Simulation summary

Task: estimate the ωB97M-V//ωB97X-D3(BJ) result for the gas-phase dissociation SiClI3 → SiClI2 + I (remark: not checked against measurements).
Answer: bond dissociation energy at 0 K 2.87 eV

Task: estimate the r²SCAN+rVV10 result for SiH₄/Cu(111), clean surface (coverage 1.14 per nm², intact).
Answer: shortest bond from adsorbate Si to surface Cu 2.36 Å, shortest bond from adsorbate H to surface Cu 1.61 Å and largest change in Si-H bond length on adsorption 0.199 Å

Q: What does optB88-vdW//PBE0-D3(BJ) give for the gas-phase reaction Al(N(CH3)2)2(hfac) → Al(N(CH3)2)(hfac) + N(CH3)2 (hfac: hexafluoroacetylacetonate) (remark: not checked against measurements)?
A: The reaction enthalpy at 298 K is 287.8 kJ/mol.

Q: What does ωB97M-V//r²SCAN+rVV10 give for the reaction EtOH → OEt* + H* (by O-H scission; EtOH = ethanol) on amorphous Al₂O₃ with 7.2 OH/nm² (1.11 nm² cell) (remark: not checked against measurements; one patch of a glass that a learned potential made; the product is barely a minimum; the slab has a lower form)?
A: The reaction energy (from the separated reactants to the adsorbed products) is -0.56 eV.

Q: What does DFT-r2SCAN give for LiPd (space group P6̄m2, No. 187) (remark: not checked against measurements)?
A: The Fermi surface area summed over both spins is 25.7 Å⁻², the mean Fermi velocity is 9.60 ×10⁵ m/s and the density of states at the Fermi level is 0.257 states/(eV atom).

Task: estimate the DFT-HSE06 result for N on O's site in amorphous InGaZnO4 (at an O site originally bonded to Ga at 1.86 Å, Zn at 1.97 Å, In at 2.21 Å, Fermi level at the conduction band minimum, against ½N2 and ½O2) (remark: a learned potential made the glass; not checked against measurements, and a related check on crystals missed; a single hole may be bound too weakly; one site in one model).
Answer: formation energy (charge 0) 4.77 eV

Task: estimate the DFT-HSE06 result for S-decorated O vacancy near the interface of amorphous HfO₂ on amorphous In₂O₃ (2.0 Å into the amorphous HfO2 from interface 1) (remark: one site in one model; a lower structure may be missing; not checked against measurements).
Answer: passivation reaction energy (negative if exothermic) exchanging atoms with orthorhombic S8 (Fermi level at mid-gap of amorphous In2O3) -1.62 eV and passivation reaction energy (negative if exothermic) from H2S, releasing H2 (Fermi level at mid-gap of amorphous In2O3) -1.19 eV

Q: What does DFT (LDA) give for yttrium-doped wurtzite GaN (33.3% of cation sites) ((0001) film at -1% biaxial strain, one quasi-random Ga32Y16N48 cell, single domain) (remark: not checked against measurements)?
A: The elastic constant C11 is 239 GPa, the elastic constant C12 is 135 GPa, the elastic constant C13 is 128 GPa, the elastic constant C33 is 228 GPa and the elastic constant C44 is 55 GPa.

Task: estimate the PBEsol ΔSCF on HSE06 geometries result for a Si atom (bonded to 4 N at 1.72 to 1.84 Å; 1.3 Å into the amorphous Si3N4 from the interface at the N face (000-1) of GaN) in a stack of Si₃N₄ on polar GaN surfaces (remark: atoms' shifts narrowly missed their lab check; one small model of the interface; the frozen core made Si's shifts 12% too large in test molecules).
Answer: core-level Si 2p binding-energy shift (relative to the mean line inside the amorphous Si3N4) 0.24 eV, initial-state part of the Si 2p shift (relative to the mean line inside the amorphous Si3N4) 0.38 eV and final-state (screening) part of the Si 2p shift (relative to the mean line inside the amorphous Si3N4) -0.14 eV

Task: estimate the r²SCAN+rVV10 result for a rearranged form of bare β-Ga2O3(010), after replacing 5.1 O per nm² by 2 F each (1.37 nm² cell) (remark: a rebuilt layer, which a real surface needn't reach; from a provisional projection).
Answer: mean ICOHP of the intact back bonds to O before the modification (surface Ga bonded to 1 F of the added atoms) -4.67 eV and mean ICOHP of the intact back bonds to O after the modification (surface Ga bonded to 1 F of the added atoms) -4.98 eV

Task: estimate the RPBE//rev-vdW-DF2 result for the reaction TiNF3* → TiF3* + N* on N/Ti-terminated TiN(100) (remark: this method puts whole depositions too far uphill).
Answer: reaction energy (each species adsorbed separately) 2.61 eV

Q: What does DFT-r2SCAN give for Sc,F-codoped t-Hf₀.₅Zr₀.₅O₂ (P42/nmc) with 6.25% Sc on the cation sublattice and 3.12% F on the anion sublattice (stress-free, one quasi-random Hf15Zr15Sc2O62F2 cell) (remark: not checked against measurements)?
A: The computed band gap (counting any defect levels) is 4.82 eV.

Task: estimate the DFT-HSE06 result for vanadium on S's site in free-standing monolayer 2H-MoS2 (remark: a hybrid suits the metal reservoir poorly; a lower bound, as the guest's own compounds aren't counted; not checked against measurements).
Answer: formation energy when neutral (Mo-rich, with V from bcc V) 1.41 eV and formation energy when neutral (S-rich, with V from bcc V) 2.87 eV

Q: What does HSE06 on r²SCAN geometries give for an O atom (bonded to 1 In and 3 Zn; 3.66 Å from the defect) at an O vacancy holding one H (charge +1; as H on metal; the missing O was bonded to 1 In and 3 Zn; nearest metals Zn at 2.0 Å, Zn at 2.0 Å, In at 2.4 Å, Zn at 2.4 Å and Zn at 3.2 Å) in amorphous In-Zn oxide (In:Zn = 1:3) (remark: such values missed their lab check; a learned potential made the glass; the sign means little, as η is near 1)?
A: The quadrupole coupling C_Q of ¹⁷O is -1.38 MHz.

Task: estimate the scalar-relativistic r²SCAN result for the vanadium–zinc neutral-atom pair in isolation (lowest electronic state found, relative to the separate atoms) (remark: not checked against measurements).
Answer: interaction energy (0.6 Å apart) 614.1 eV, interaction energy (0.7 Å apart) 351.3 eV and interaction energy (0.8 Å apart) 214.3 eV

Task: estimate the DFT-PBEsol result for ZrO₂ (Pca2₁) doped with Ce at 6.25% of the cation sublattice ((111) film at +2% biaxial strain, one quasi-random Zr30Ce2O64 cell, uniform polarization reversal with oxygen crossing the cation planes, through Pbcm) (remark: the same calculation in r2SCAN+rVV10 missed its lab check; real films switch at far lower fields).
Answer: intrinsic coercive field from the path's steepest slope (forward) 14.6 MV/cm and intrinsic coercive field from the path's steepest slope (backward) 14.8 MV/cm

Q: What does a mean-field microkinetic model on rev-vdW-DF2 (worse than guessing on published processes) give for Rh thermal ALD on Rh(111) with RhF₆ as the precursor and HCOOH as the co-reactant (doses: 10 Pa for 2 s then 100 Pa for 10 s, with 5 s purges) (remark: this model missed its lab check; saturation is unsure, as dense layers rebuild the surface; the precursor may go on decomposing, so the real window may end far lower; the film may be impure; by-products leave only because the model's crowding weakens their binding; the window has gaps)?
A: The highest temperature of the ALD window (scanned from 50 to 400 °C) is 400 °C.

Task: estimate the ωB97M-V//ωB97X-D3(BJ) result for TiCl(NH₂)₂⁻(g) → TiCl(NH₂)(g) + NH₂⁻(g) (remark: not checked against measurements; a ground state's spin is unsure).
Answer: dissociation energy at 0 K 3.87 eV

Task: estimate the r²SCAN+rVV10 result for tBuCOOH adsorbed on bare Ru(0001) (coverage 0.99 per nm², intact).
Answer: net Bader charge on the adsorbate -0.04 e and work function change on adsorption -1.03 eV

Task: estimate the a collision-limit estimate on r²SCAN-D4//PBE0-D3(BJ) result for the gas-phase reaction Sr(iPrCp)2 → Sr(iPrCp) + iPrCp (remark: not checked against measurements).
Answer: log10 of an upper bound on the high-pressure rate constant in s⁻¹ (200 °C) -18.5, log10 of an upper bound on the high-pressure rate constant in s⁻¹ (300 °C) -11.6 and log10 of an upper bound on the high-pressure rate constant in s⁻¹ (400 °C) -6.7

Task: estimate the transition-state theory on rev-vdW-DF2//r²SCAN+rVV10 result for the reaction HfCl4 → HfCl3* + Cl* at a full inhibitor layer of ethanethiol (bound by EtSH + OH* → C2H5S* + H2O; 3.3 per nm²) on amorphous HfO₂ with 6.7 OH/nm² (1.19 nm² cell, gas at 10 Pa) (remark: not checked against measurements; from a constrained structure, not a true saddle; one patch of a glass that a learned potential made; the top may be a constrained point on the way into the layer; with estimated vibrations).
Answer: log10 of the rate constant of the reaction from the adsorbed state in s⁻¹ (250 °C) 2.2

Q: What does ωB97M-V/SMD//B3LYP-D4 with no outer waters give for [Zn(C₂H₇O₇P₂)(H₂O)₄]⁺(aq) (octahedral, singlet, ligand bound by 2 phosphoryl O, protonated at alcohol O and phosphoryl O ×3; ligand, in any protonation state: 1-hydroxyethane-1,1-diphosphonate)?
A: The lowest Wiberg bond order from Zn to the ligand's phosphoryl O is 0.11, the highest Wiberg bond order from Zn to the ligand's phosphoryl O is 0.13, the lowest Wiberg bond order from Zn to water is 0.08 and the highest Wiberg bond order from Zn to water is 0.12.

Q: What does optB88-vdW//r²SCAN+rVV10 give for the reaction [C2H3O2]* + Hf(NMe2)4 → NMe2* + [C2H3O2]Hf(NMe2)3 (Hf(NMe2)4 = tetrakis(dimethylamido)hafnium) at a full inhibitor layer of acetic acid (bound by AcOH + OH* → C2H3O2* + H2O; 3.4 per nm²), less one molecule per cell, on amorphous WO₃ with 4.1 OH/nm² (model of the native oxide on W) (1.46 nm² cell) (remark: not checked against measurements; may be too low, as electrons probably enter the slab's coarsely sampled conduction band; one patch of a glass that a learned potential made)?
A: The reaction energy (from the separated reactants to the adsorbed products) is -1.90 eV and the reaction energy (from the separated reactants to the separated products) is -1.07 eV.

Task: estimate the B2GP-PLYP-D3(BJ)//ωB97X-D3(BJ) result for the gas-phase dissociative ionization e⁻ + 1,2,4,5-C6H2F4 → C6HF4⁺ (SMILES Fc1[c]c(F)c(F)cc1F) + H + 2 e⁻ (parent molecule: 1,2,4,5-tetrafluorobenzene) (remark: this method's mean absolute error is over its lab check's limit; a ground state's spin is unsure).
Answer: thermochemical threshold energy at 0 K 14.46 eV